tetragonal Ba<sub>2</sub>Cu<sub>3</sub>O<sub>4</sub>Cl<sub>2</sub> [I4/mmm, no. 139], (001) slab, a half layer of Cl termination above Ba | r2SCAN | work function: 5.01 eV
tetragonal MnFe<sub>3</sub>Si<sub>8</sub> [P4/mmm, no. 123], (104) slab, 4 Si termination above MnFe<sub>3</sub> | r2SCAN | work function: 4.49 eV
monoclinic La<sub>2</sub>AuP<sub>2</sub>O [C2/m, no. 12], (20-3) slab, P termination above O | r2SCAN | work function: 3.51 eV
cubic ScAu [Pm-3m, no. 221], (111) slab, Sc termination above Au | r2SCAN | work function: 2.76 eV
orthorhombic Cu<sub>12</sub>Sb<sub>3</sub>AsS<sub>16</sub> [Amm2, no. 38], (010) slab, a half layer of Cu<sub>8</sub>S<sub>8</sub> termination above Cu<sub>4</sub>Sb<sub>3</sub>AsS<sub>8</sub> | r2SCAN | work function: 5.35 eV
HfZr3N4 [R-3m], (0001) surface, ending in half a plane of Hf over N | r2SCAN | work function: 4.19 eV
DyPd2Si2 [I4/mmm, no. 139], (103) face, Pd termination above Si | r2SCAN | work function: 4.16 eV
monoclinic La<sub>3</sub>C<sub>3</sub>Cl<sub>2</sub> [P2<sub>1</sub>/c, no. 14], (100) slab, Cl termination above Cl and La | r2SCAN | work function: 3.09 eV
EuRh2P2 [I4/mmm], (001) surface, ending in Eu over P | r2SCAN | work function: 2.62 eV
tetragonal NiRhAs [P4/nmm, no. 129], (001) slab, Rh termination above As | r2SCAN | work function: 4.34 eV
SrGaSn [P63/mmc], (10-10) surface, ending in 0.5 Sr (out of 2 Sr) over Ga (out of GaSn), Sn (out of GaSn), 1.5 Sr (out of 2 Sr) and GaSn | r2SCAN | work function: 3.03 eV
monoclinic La<sub>2</sub>YHfAs<sub>4</sub> [P2/m, no. 10], (111) slab, As termination above La<sub>2</sub>YHfAs<sub>2</sub> | r²SCAN+rVV10 | work function: 3.41 eV
tetragonal La<sub>2</sub>Pd<sub>4</sub>GaSi<sub>3</sub> [P-4m2, no. 115], (001) slab, a half layer of La termination above Pd | r2SCAN | work function: 2.18 eV
CeFe2Al10 [Cmcm], (110) surface, ending in 2 Al over Al | r2SCAN | work function: 4.37 eV
cubic TiNbFe<sub>4</sub> [F-43m, no. 216], (111) slab, Fe termination above Nb | r2SCAN | work function: 3.89 eV
hexagonal Ba<sub>2</sub>Sr<sub>3</sub>InAl<sub>5</sub> [P-6m2, no. 187], (10-10) slab, a half layer of Ba termination above 2 Al | r2SCAN | work function: 2.32 eV
CsCl-type ScCu, (100) slab, Cu termination above Sc | r2SCAN | work function: 4.27 eV
monoclinic Ca<sub>5</sub>Si<sub>4</sub> [C2/m, no. 12], (001) slab, Ca termination above CaSi | r2SCAN | work function: 2.93 eV
kagome CoSn, (0001) slab, a half layer of Sn termination above Co<sub>3</sub>Sn | r2SCAN | work function: 4.57 eV
1T-VS2 [P-3m1], (01-13) surface, ending in S over V | r²SCAN+rVV10 | work function: 5.77 eV
orthorhombic MnN [Pmmn, no. 59], (010) slab, N termination above Mn | r2SCAN | work function: 4.75 eV
Pt2Mo-type MoNi<sub>2</sub>, (011) slab, Ni termination above Mo | r2SCAN | work function: 5.06 eV
orthorhombic Mg<sub>5</sub>In<sub>3</sub> [Fmmm, no. 69], (111) slab, a half layer of Mg termination above In, Mg and Mg | r2SCAN | work function: 3.84 eV
sulvanite-type Cu<sub>3</sub>VSe<sub>4</sub>, (111) slab, V termination above 3 Se | r2SCAN | work function: 4.40 eV
Ca2Pd2In [C2/c], (001) surface, ending in In over Ca | r2SCAN | work function: 3.60 eV
Ba2TmCu3O6 [P4/mmm, no. 123], (103) face, O termination above O and O | r2SCAN | work function: 4.25 eV
orthorhombic Rh<sub>8</sub>Zn<sub>5</sub>B<sub>4</sub> [Cmmm, no. 65], (010) slab, a half layer of Zn termination above 2 Rh | r2SCAN | work function: 4.04 eV
trigonal ZrTiInN [P-3m1, no. 164], (0001) slab, Zr termination above N | r2SCAN | work function: 4.55 eV
orthorhombic MoPt [Pmma, no. 51], (001) slab, Pt termination above Mo | r2SCAN | work function: 5.15 eV
orthorhombic HoPt<sub>2</sub>Si [Pnma, no. 62], (101) slab, Ho termination above Ho and Pt<sub>2</sub>Si | r2SCAN | work function: 3.17 eV
tetragonal YZr<sub>2</sub>N<sub>3</sub> [I4/mmm, no. 139], (001) slab, ZrN termination above ZrN | r2SCAN | work function: 1.99 eV
tetragonal Ni<sub>2</sub>O(PO<sub>4</sub>) [I4<sub>1</sub>/amd, no. 141], (103) slab, O termination above Ni and O | r2SCAN | work function: 6.61 eV